According to r²SCAN on HSE06 geometries, the Si_Al-H_i complex in sapphire (Al2O3) (charge +1, spin 1/2, about C1 symmetry, nucleus: Al with 6 O at 1.87 to 2.00 Å and 1 H at 1.91 Å, 1.91 Å from the atom with the most spin) (remark: this charge is never the stable one; the isotropic part lacks core polarization) has a ²⁷Al isotropic hyperfine coupling constant of -27.2 MHz and a ²⁷Al dipolar hyperfine coupling b (A∥ = a_iso + 2b) of 3.29 MHz. At the PBEsol on HSE06 geometries level, the O_N-V_N complex in wurtzite AlN (charge -1, spin 1/2, about Cs symmetry, nucleus: Al with 4 N at 1.88 to 1.91 Å, 3.44 Å from the atom with the most spin, mean of 2 alike) (remark: the isotropic part lacks core polarization) shows a ²⁷Al isotropic hyperfine coupling constant of 18.3 MHz and a ²⁷Al dipolar hyperfine coupling b (A∥ = a_iso + 2b) of 1.16 MHz.